With ωB97M-V//ωB97X-D3(BJ), we obtain for gaseous In(C5Me5)Me (name: methyl(pentamethylcyclopentadienyl)indium) an energy change of the cation on relaxation from the neutral geometry of -0.76 eV.
With LAK on r2SCAN geometries, we obtain for a Ga atom (neighbours O at 1.81, 1.85, 1.85 and 1.99 Å; nearest metal In at 3.05 Å; 2.32 Å from the defect) at an O vacancy (charge +2; the missing O was bonded to 1 In and 2 Ga; nearest metals Ga at 2.3 Å, Ga at 2.4 Å, In at 2.4 Å, Ga at 3.1 Å and Ga at 3.1 Å) in amorphous indium-gallium oxide (2:1 In:Ga) (remark: such values missed their lab check; a learned potential made the glass; the structure isn't a minimum in HSE06; includes a lasting rearrangement of the glass) a ⁷¹Ga C_Q of 30.7 MHz and an electric field gradient asymmetry parameter of 0.18.
With RPBE//rev-vdW-DF2, we obtain for the reaction Ta((CH3)3CN)(N(CH3)2)3* → Ta(CH3C(CH2)(CH3)N)(N(CH3)2)3* + H* on Si-terminated TaSi2(10-12) an energy of the activated complex relative to the reactant in the gas phase of 2.55 eV.
Calculations on the reaction MoCl5 → MoCl4* + Cl* at a full inhibitor layer of butanethiol (bound by BuSH + OH* → C4H9S* + H2O; 3.1 per nm²) on amorphous Ta2O5 with 4.7×10¹⁴ OH/cm² (1.27 nm² slab cell, gas phase at 10 Pa) with transition-state theory on rev-vdW-DF2//r2SCAN+rVV10 (remark: not checked against measurements; an unconfirmed saddle; one patch of a glass that a learned potential made; other bonds change too; the product can fall back, so it assumes a further step that takes 1 s; the slab has a lower form; with estimated vibrations) yield a log10 of the net turnover frequency in s⁻¹ at 250 °C, neglecting competing reactions of -11.0, a log10 of the net turnover frequency in s⁻¹ at 400 °C, neglecting competing reactions of -11.5 and a log10 of the net turnover frequency in s⁻¹ at 550 °C, neglecting competing reactions of -11.8.
With r2SCAN+rVV10, we obtain for P42/nmc-phase Hf0.5Zr0.5O2 whose cation sites are 6.25% Mg and whose O sites are 3.12% vacant, the vacancies compensating the dopant (Hf15Zr15Mg2O62 SQS supercell, one configuration, matched to the polar phase's (001) plane at -2% biaxial strain, own lowest-energy orientation) (remark: the tetragonal cell is distorted, and is tetragonal only on average) a mean qB(Mg) of 1.77 e, a mean qB(Hf) of 2.72 e, a mean qB(Zr) of 2.69 e and a mean qB(O) of -1.37 e.
With DFT-LDA, we obtain for wurtzite GaN alloyed with Lu at 25% of the cation sites (stress-free, Ga36Lu12N48 SQS supercell, one configuration) (remark: not checked against measurements) a longitudinal acoustic velocity along c (open circuit) of 6.13 km s⁻¹.
Calculations on H2 adsorbed on AlN(0001), with NH2 on three in four of the top Al atoms and NH3 on the rest, carrying the product of N-H* + MoCl5 → N-MoCl4* + HCl (1.00 nm² cell) with r2SCAN+rVV10 (remark: the polar slab has an unscreened field; the precursor's own reaction is doubtful) yield a minimum H(molecule)–Mo(surface) distance of 3.41 Å and a net charge of the adsorbed molecule by Bader charge analysis of 0.00 e.
Calculations on a C atom (bonded to 3 H and N; one of 6 alike) of gaseous tris(dimethylamido)gallium (Ga(NMe2)3) (free molecule) with r2SCAN on r2SCAN+rVV10 geometries yield a Bader effective charge of carbon in the ground state of 0.36 e and a Bader charge on core-ionised C, counting the hole's positive charge of -0.73 e.
With r2SCAN-D4//ωB97X-D3(BJ), we obtain for gaseous allyl (name: allyl radical) (remark: this method's mean absolute error is over its lab check's limit) an adiabatic electron affinity (AEA) of 0.34 eV.
Calculations on the band of the rock of GeH3 bonded to Si (mixed with the motion of the slab's own bonds; 2 modes per cell) at the reacting site after the step GeH4(g) → GeH3* + H* (at the two atoms of one dimer (bare Si and bare Si)) on clean (2 × 1) Si(001) surface (cell covering 2.4 square nanometres) with DFT (PBEsol) (remark: not checked against measurements; the product may have lower forms; rough, from few k-points) yield an IR intensity per cell summed over both in-plane directions of 15 km/mol.
With transition-state theory on ωB97M-V//r2SCAN+rVV10 (no better than guessing on published processes), we obtain for the initial uptake of tricarbonyl(trimethylenemethane)ruthenium after the inhibitor acetic acid (100 Pa; a layer with a one-molecule gap in each cell wherever it stays) on H-Si(100) (2×1, singly terminated dimer atoms) relative to a-SiO2 at a surface OH coverage of 4.1 nm⁻² (under 10 Pa of precursor) (remark: r2SCAN+rVV10 missed its lab check on sticking probabilities; first steps on ideal surfaces, not a film's selectivity; one patch of a glass that a learned potential made; the limits are for a further step that takes 1 s or no time; the reference surface relaxed to a lower form; the slab has a lower form; this approach missed its lab check on selectivity; uptake on H-terminated Si is rough) a lower limit of log₁₀[r_uptake(H-terminated Si)/r_uptake(SiO2)] at 250 °C of -2.5 and an upper-bound log10 relative uptake rate on H-passivated Si with respect to SiO2 at 250 °C of -0.2.
Calculations on a Ga atom (in C2H6Ga; bonded to 2 C, and to As of the surface) of reacted GaMe3 (split into C2H6Ga (on As) and CH3 (on Ga)) on clean GaAs(110) (coverage 0.74 × 10¹⁴ cm⁻²) with r2SCAN+rVV10 (remark: other products may be lower) yield a shortest Ga-C bond distance of 1.95 Å, a distance from Ga to its farthest bonded C neighbor of 1.96 Å, an adsorbate–surface Ga–As bond length of 2.43 Å and a height h above the top non-H atom of the adsorbate-free slab of 1.3 Å.
Calculations on gaseous CClBr2 (name: dibromochloromethyl radical) with ωB97M-V//ωB97X-D3(BJ) (remark: not checked against measurements) yield a VIE of 8.21 eV, a VEA of 1.00 eV, an adiabatic electron affinity (AEA) of 2.20 eV and a first VDE of the corresponding monoanion of 3.25 eV.
With RPBE//rev-vdW-DF2, we obtain for formation of cyclo[CH(Si)CHCHCHCH]* and I* from cyclo[CH(SiI)CHCHCHCH]* on the CoSi(100) facet with Co/Si termination a barrier height from the adsorbed reactant to the transition state of 0.51 eV.
Calculations on Cl substituting for Cu at the metastable form of the coincidence interface of Al-terminated θ-CuAl2(001) with N-terminated WC-type TaN(0001) (substitutional on Cu (2.5 Å from the interface plane, one solute per 1.08 nm²), 3:15 commensurate cells, misorientation 15°, TaN strains 0.1% and -3.7%) with r2SCAN meta-GGA (remark: not checked against measurements; an idealized interface, with no sites tried inside the TaN; the clean interface may be only metastable; a lower structure may exist) yield a solute binding energy relative to a substitutional site in bulk CuAl2, negative if bound of -1.47 eV.
With ωB97X-D3(BJ), we obtain for gaseous Ru(NH2)3 (name: triamidoruthenium) a zero point energy (ZPE) of 2.128 eV.
With CCSD(T)//ωB97X-D3(BJ), we obtain for electron-impact ion-pair formation from gas-phase GeH2FCl giving GeHFCl⁺ and H⁻ (remark: not checked against measurements) a 0 K thermochemical limit for the reaction of 11.30 eV.
Calculations on aqueous [Cr(NH2OH)(H2O)5]³⁺ (octahedral, quartet, ligand bound by 1 O on N, protonated at amine N; ligand, in any protonation state: hydroxylamine) with ωB97M-V/SMD//B3LYP-D4 with 12 explicit outer waters yield a total intrinsic atomic orbital (IAO) charge on the outer waters of 0.87 e.
With PBEsol on HSE06 geometries, we obtain for a complex of lithium at the zinc position and nitrogen at the oxygen position in InGaZnO4 in P2/m (Ga and Zn ordered in rows, charge +3, spin 1/2, on the O site with 2 Ga and 2 Zn at a mean 1.99 Å, about C1 symmetry, nucleus: Zn with 4 O at 1.93 to 2.16 Å, 3.01 Å from the atom with the most spin) (remark: the isotropic part lacks core polarization) an a_iso(⁶⁷Zn) of -0.15 MHz and an axial component (A∥ − A_iso)/2 of the ⁶⁷Zn hyperfine tensor of 0.35 MHz.
Calculations on Hf(NMe2)4 adsorbed on bare Si0.5Ge0.5(100), with buckled dimers (p(2×2)) (coverage 0.82 × 10¹⁴ cm⁻², molecular state) with rev-vdW-DF2//r2SCAN+rVV10 (remark: the same calculation in r2SCAN+rVV10 missed its lab check; one random arrangement of the alloy; a bond of the surface opens) yield an electronic adsorption energy ΔE_ads, exothermic negative of -3.53 eV.
With harmonic transition-state theory on RPBE//rev-vdW-DF2, we obtain for CH2C(a) → CHC(a) + H(a) on the Pt(111) facet a log₁₀ of the forward rate constant kf (s⁻¹) at 200 °C of -2.0, a log₁₀ of the forward rate constant kf (s⁻¹) at 300 °C of 0.7, a log₁₀ of the forward rate constant kf (s⁻¹) at 400 °C of 2.7 and a base-10 logarithm of the per-site reverse rate constant in s⁻¹ at 300 °C and unit coverages of 7.8.
Calculations on the reaction Ni(PF3)* + PF3(g) → Ni(PF3)2* at a top Ni atom (originally bonded to 5 Cl) on NiCl2 (10-14) surface (simulation cell with a 1.44 nm² cross-section parallel to the surface) with HSE06-D3(BJ)//r2SCAN+rVV10 (remark: not checked against measurements; another spin state is close in energy) yield a reaction energy of the ligand uptake step of 0.54 eV.
With r2SCAN on HSE06 geometries, we obtain for iron at the aluminum position in alpha-Al2O3 (charge +2, spin 3/2, about C3 symmetry, nucleus: Al with 6 O at 1.85 to 1.95 Å, 3.3 Å from the atom with the most spin, mean of 3 alike) a ²⁷Al quadrupolar coupling constant of 3.47 MHz and a net unpaired spin inside the atomic Voronoi polyhedron of 0.003 electrons.
Calculations on wurtzite AlN alloyed with B at 16.7% of the cation sites ((0001) thin film under -1% biaxial strain, one quasirandom Al40B8N48 supercell, monodomain state) with DFT (PBEsol) (remark: not checked against measurements; functionals disagree widely) yield a piezoelectric coefficient e33 of 1.05 C/m2.